First-principles data

According to binary-encounter-Bethe (BEB) theory on Hartree-Fock orbitals with an ωB97M-V threshold, gaseous Ti(C5Me5)(OMe)3 (name: trimethoxo(pentamethylcyclopentadienyl)titanium) (remark: not checked against measurements; Hartree-Fock's electronic state may differ from DFT's) has a total ionisation cross section σ$_{ion}$ for 8 eV electrons of 0.0982 Å², a total ionisation cross section σ$_{ion}$ for 10 eV electrons of 0.989 Å², a total ionisation cross section σ$_{ion}$ for 12 eV electrons of 1.94 Å², a total ionisation cross section σ$_{ion}$ for 15 eV electrons of 4.69 Å², a total ionisation cross section σ$_{ion}$ for 20 eV electrons of 12.6 Å² and a total ionisation cross section σ$_{ion}$ for 30 eV electrons of 25.1 Å².
At the optB88-vdW//rev-vdW-DF2 level, Ir(C$_2$H$_5$)F$_5$(a) → IrF$_5$(a) + C$_2$H$_5$(a), IrAl(110), Al/Ir termination (remark: the same calculation in rev-vdW-DF2 missed its lab check; only an estimate, as no saddle converged) shows an E$_a$ from the adsorbed reactant of 0.73 eV.
According to r2SCAN-D4//ωB97X-D3(BJ), the gas-phase dissociation OEt → C2H5 + O (parent molecule: ethoxyl radical) (remark: not checked against measurements; a structure keeps a stray imaginary mode) has a bond dissociation energy at 0 K of 3.98 eV.
At the r2SCAN+rVV10 level, one Ar atom in amorphous SiO2 (at one cell's lowest site, centred 3.56 Å from the nearest atom of the undisturbed glass, closest contact Ar to O 3.56 Å, at rest) (remark: a learned potential made the glass) shows a q$_{Bader}$(Ar) of 0.00 e, a maximum host-atom displacement of 0.00 Å and a glass deformation energy E$_{def}$ of 0.00 eV.